Calculated properties

Nb2Mo2S3Se5 (Cm, #8), As_Se (site 1 of 5), on 1 of 15 sublattice sites by rVV10 (remark: doubtful: the cell isn't fully relaxed) -> substitution energy 1.38 eV
LaScC (Pmmn, #59) by PBEsol -> volume 22.2 Å³ per atom
TiPo (P63/mmc, #194), (10-10)-oriented surface, film thickness 6.5 Å by N12 (remark: doubtful: it includes the strain energy of another functional's geometry) -> surface energy 0.14 J/m²
AgRhF5 (C2/c, #15) by r²SCAN -> density of states within about 0.4 eV of the Fermi level 0.453 states/eV per atom, spin polarisation near the Fermi level -67.43 %, largest spin moment on one atom 0.421 μB
chalcopyrite ZnSiSb2 by PET-OMAD-S (machine-learned potential) -> lowest optical phonon at the zone centre (negative if imaginary) 60.73 cm⁻¹
NbW2 (P-3m1, #164), (10-10)-oriented surface, film thickness 3.9 Å by PET-MAD-S 1.6 (machine-learned potential) -> surface energy 3.40 J/m²
Cu2HgSiSSe3 (Cm) by SevenNet-l3i5 (machine-learned potential) -> volume 22.4 Å³ per atom
TiSnSe2Te2 (P2/m), sheet, 1 layer by r2SCAN+rVV10 (remark: doubtful) -> work function 5.48 eV
PNO (P32, #145), As_P, on 1 of 18 sublattice sites by SevenNet-0+D3(BJ) (machine-learned potential) (remark: doubtful: the cell isn't fully relaxed) -> substitution energy 3.27 eV
RuAsSe (P21/c, #14), (001)-oriented surface, film thickness 14.1 Å by r²SCAN (remark: doubtful) -> work function 4.93 eV
Ba2Au4AlGe3 (P-4m2, #115), neutral Ge_Au (site 3 of 3), 30-atom simulation cell, with respect to the elemental phases by r²SCAN -> formation energy 0.48 eV
Ti8C3N4 (C2/m, #12) by HISS -> density of states within about 0.4 eV of the Fermi level 0.231 states/eV per atom